Simulation summary

formula, case, functional, remark, average length of the bonds undergoing the stretching vibration [angstrom]
(101) surface of α-cristobalite SiO₂ with 4.9 Q³ silanols/nm², "band of the Hf-N stretch of N bonded to two C and Hf (mixed with the rock of CH3 bonded to N; symmetric N-C stretch of CH3 bonded to N; one mode per cell) at the reacting site after the step O-Hf(C5H5)(NMe2)2* → O-HfH(C5H5)(NMe2)* + MeN=CH2 (earlier: HfCp(NMe2)3 binds at O-H and loses NMe2 as HNMe2), 1.6 nm² per periodic cell", PBEsol, the product may have lower forms, 2.000
β-Si3N4(0001) with 6.0 NH2 and 6.0 NH per nm², "band of the Si-N stretch of NH2 bonded to Si (one mode per cell) at the reacting site after the step N-Hf(NH2)(NMe2)2* + NH3 → N-Hf(NH2)2(NMe2)* + HNMe2 (earlier: Hf(NMe2)4 binds at N-H and loses NMe2 as HNMe2, then NH3 replaces the grafted group's NMe2 with NH2, releasing HNMe2), 1.5 nm² cell", rev-vdW-DF2, the product may have lower forms, 1.722
bare ZnO(101̄0) in the wurtzite structure, "band of the antisymmetric Zn-O stretch of O bonded to Mo and three Zn (mixed with the antisymmetric Mo-O stretch of O bonded to Mo and three Zn; the higher in wavenumber of 2 such; one mode per cell) at the reacting site after the step MoO2Cl2 → MoO2Cl* + Cl*, 1.3 nm² per periodic cell", PBEsol, the product may have lower forms, 2.035
"Si(100)-(2×1), with one H on each dimer atom", "band of the symmetric C-H stretch of CH3 bonded to O (3 modes per cell) at the reacting site after the step Si-H* + Hf(OMe)4 → Si-Hf(OMe)3* + MeOH, 1.2 nm² cell", rev-vdW-DF2, the product may have lower forms, 1.104
"AlN(10-10), with one NH2 on each top Al and one H on each top N", "band of the antisymmetric N-H stretch of weakly hydrogen-bonded NH2 bonded to Hf (one mode per cell) at the reacting site before the step N-H* + N-Hf(NH2)3* → (N)2Hf(NH2)2* + NH3 (earlier: HfCl4 binds at N-H and loses Cl as HCl, then NH3 replaces the grafted group's Cl with NH2, releasing HCl (three times)), 0.9 nm² cell", rev-vdW-DF2, -, 1.024
bare Al(111), "band of the antisymmetric N-C stretch of CH3 bonded to N (one mode per cell) at the reacting site after the step SiMe3(NMe2) → SiMe3* + NMe2*, 1.1 nm² cell", PBEsol, the product may have lower forms, 1.443
bare Ru(0001), "band of the symmetric Si-C stretch of CH3 bonded to Ru and Si (one mode per cell) at the reacting site before the step SiMe3* → SiMe2* + Me* (earlier: SiMe3(NMe2) dissociates at its bond to NMe2), 1.0 nm² cell", PBEsol, -, 1.933
hydroxylated α-Al₂O₃(0001) surface with 15.3 bridging OH groups per nm², "band of the O-H stretch of hydrogen-bonded OH bonded to two Al (the higher in wavenumber of 2 such; one mode per cell) at the reacting site after the step O-H* + SiPh(OMe)3 → O-SiPh(OMe)2* + MeOH, 1.4 nm² per periodic cell", rev-vdW-DF2, the product may have lower forms, 0.973
amorphous InGaZnO₄ surface with 6.9 OH groups per nm², "band of the Ga-O stretch of OH bonded to Ga (the higher in wavenumber of 2 such; one mode per cell) at the reacting site before the step O-H* + O-AlCl2* → (O)2AlCl* + HCl (earlier: AlCl3 monomer binds at O-H and loses Cl as HCl), 1.2 nm² per periodic cell", rev-vdW-DF2, "one small patch, and a learned potential made the glass; other bonds also changed, which the equation doesn't show", 1.805
Ir(111) (clean), "band of the Ir-O stretch of O bonded to Ir and Mo (one mode per cell) at the reacting site after the step MoOCl4 → MoOCl3* + Cl*, 1.0 nm² per periodic cell", PBEsol, the product may have lower forms, 2.048